Computed values

1. ordered In0.8Al0.2P0.8Sb0.2(11-20) (No. 8), slab thickness = 4.2 Å: HLE17 ionization potential 6.59 eV
2. Br6CrCs2K(1 1 0) (No. 225), slab thickness = 15.7 Å: hybrid DFT (HSE06) ionization potential 6.58 eV
3. BaNiF6 (R-3m), (11-20) surface, 7.3 Å film: DFT (r2SCAN) ionization potential 9.08 eV
4. ordered Mg0.5Hg0.25Zn0.25Se(1 0 0) (No. 121), slab thickness = 8.9 Å: HSEsol ionization potential 6.03 eV
5. Sr4CaO5 (I4/m), (001) surface, 10.1 Å film: hybrid DFT (HSE06) ionization potential 4.44 eV
6. B-tantalum pentoxide(0 0 1), slab thickness = 13.4 Å: hybrid DFT (HSE06) ionization potential 9.56 eV
7. FrHgLiSe2(1 0 0) (No. 119), slab thickness = 8.8 Å: DFT (PBEsol) ionization potential 4.96 eV
8. SnGe3Se3Te (Cm), (010) surface, 10.1 Å film: DFT (r2SCAN) ionization potential 4.97 eV
9. LiInI4O12, sheet: hybrid DFT (HSE06) ionization potential 7.82 eV
10. CuInMgTe3(0 1 0) (No. 8), slab thickness = 4.4 Å: DFT (PBEsol) ionization potential 5.00 eV
11. AsSbSnZn(0 1 0) (No. 9), slab thickness = 4.3 Å: DFT (r2SCAN) ionization potential 5.06 eV
12. CaF6Mn(0 1 0) (No. 12), slab thickness = 14.3 Å: TM ionization potential 7.37 eV
13. ordered Sc0.5In0.5N(0 1 0) (No. 26), slab thickness = 18.3 Å: DFT (PBEsol) ionization potential 5.28 eV
14. GeI6Mn2, neutral Mn(Ge) in a sheet, cell size N_atoms = 36: hybrid DFT (HSE06) (remark: not the ground state) ionization potential 6.62 eV
15. GaIn5Se5Te, two-dimensional (2D) nanosheet: HSE12 (remark: doubtful) ionization potential 6.37 eV
16. BaCd2Cs2Te4(0 1 0) (No. 12), slab thickness = 9.4 Å: DFT (PBEsol) ionization potential 3.81 eV
17. Al3B2P4As (Cm), (010) surface, 7.1 Å film: hybrid DFT (HSE06) ionization potential 5.87 eV
18. BiSbSe2Te (No. 160), two-dimensional (2D) nanosheet, 2-layer slab: DFT-LDA ionization potential 5.64 eV
19. AsRhS(0 0 1) (No. 198), slab thickness = 8.6 Å: hybrid DFT (HSE06) ionization potential 5.33 eV
20. CoF6Rh(11-20) (No. 148), slab thickness = 12.4 Å: HISS (remark: doubtful: this k-mesh is coarse for a metal) ionization potential 10.05 eV
21. BiCaMg2P(11-20) (No. 156), slab thickness = 8.9 Å: HISS ionization potential 4.66 eV
22. RuSe2 (ruthenium diselenide) (No. 12), two-dimensional (2D) nanosheet, 3-layer slab: r2SCAN+D3(BJ) ionization potential 5.08 eV
23. KRhTe2(10-10) (No. 164), slab thickness = 14.1 Å: TM ionization potential 3.97 eV
24. Bi2CsF7, film with its surfaces parallel to the (100) planes, ~7 Å thick, indexed on the ordered crystal's axes, outermost F replaced by H: DFT (PBEsol) ionization potential 6.50 eV